Computed values

Formula; Space group; Case; Theory; Remark; Result
aqueous cleavage of the Si-O bond of Si(OH)2-O in the ring Si(OH)2O(SiH2O) (a cluster model of strained SiO2) by HF with H3O⁺; -; 1 M pre-complexed etchant, +3 explicit H2O, associative route; ωB97M-V/SMD//B3LYP-D4; this method missed its lab check; "ΔE_elec of the reactant complex vs. separated reactants -39.3 kJ mol⁻¹; E_elec rel. to isolated reactants (TS1, Si-F formation, 2 × H transfer) -29.2 kJ mol⁻¹; electronic energy of the adduct intermediate relative to the separated reactants -88.1 kJ mol⁻¹; ΔE(TS2, Si–O cleavage + H transfer) vs. separated reactants -86.3 kJ mol⁻¹; ΔE_el(separated reactants → product complex) -167.8 kJ mol⁻¹"
(101) surface of α-cristobalite SiO2 bearing 2.4 trimethylsiloxy and 2.4 OH groups per square nanometer; -; "C atom (in C3H6O2; bonded to 2 H and 2 C) of reacted EtCOOH (turned into C4H9O2 (with CH3 from the slab, on Si)), at a coverage of 0.61/nm²"; r²SCAN ΔSCF on r²SCAN+rVV10 geometries; "its lab check passed, but had no case like this; one of several forms of this termination; other products may be lower"; C 1s core ionization energy (relative to the vacuum level of the surface with no adsorbate, calibrated using one experimental peak) 289.43 eV
gas-phase electron-impact dissociative ionization e + SnF4 → SnF3⁺ + F + 2e; -; -; B2GP-PLYP-D3(BJ)//ωB97X-D3(BJ); not checked against measurements; thermochemical threshold at 0 K 14.66 eV
amorphous In-Ga-Zn-O (In:Ga:Zn = 2:2:1); -; "O atom (bonded to 1 In and 2 Zn; 3.23 Å from the defect) at interstitial H (charge -1; as a hydroxyl; nearest metals Zn at 2.4 Å, Zn at 2.5 Å, In at 2.8 Å, In at 2.9 Å and In at 2.9 Å)"; DFT-r2SCAN; "not checked against measurements; a learned potential made the glass; metals trap two of the electrons, and in HSE06 such forms are almost never as stable as charge +1; includes a lasting rearrangement of the glass; without the cell's charged background, about 0.2 eV higher per unit of positive charge; with the core hole its sign may differ"; "initial-state O 1s core-level binding energy shift relative to the O average in the defect-free film -0.71 eV; initial-state ΔBE(O 1s) vs. the same atom without the defect -0.09 eV"
wurtzite AlN containing 8.33 at.% lutetium relative to total cations; -; (0001) film, -2% biaxial strain, one Al44Lu4N48 SQS; r²SCAN+rVV10; -; "effective CN of Al 4.0; average bond length l_av of Al 1.879 Å; effective CN of Lu 4.0; average bond length l_av of Lu 2.115 Å; effective CN of N 3.9; average bond length l_av of N 1.887 Å"
the reaction HCOOH* → HCO* + OH* on Rh(111) precovered with 9.9 CO per nm²; -; 1.01 nm² cell; harmonic transition-state theory on r²SCAN+rVV10//rev-vdW-DF2; "the same calculation in rev-vdW-DF2 missed its lab check on clean surfaces' barriers; the barrier may be too high, as the path starts above the reactants' lowest state; the slab's lower magnetic state isn't used"; "200 °C forward rate constant, log10(k/s⁻¹) -2.3; 300 °C forward rate constant, log10(k/s⁻¹) 0.1; 400 °C forward rate constant, log10(k/s⁻¹) 1.9; log10(k_rev/s⁻¹) at 300 °C, per site at unit coverages 5.3; log10 of the probability of reaction per impinging gas molecule at 300 °C, provided the layer does not block it -7.0"
the gas-phase dissociative electron attachment e⁻ + MoOI2 → MoI2⁻ + O; -; -; PBE0-D3(BJ)//ωB97X-D3(BJ); not checked against measurements; thermochemical threshold at 0 K 3.51 eV
Al1 Os1; Pm-3m; -; DFT-PBEsol; not checked against measurements; (ħω_p)² 73.5 eV²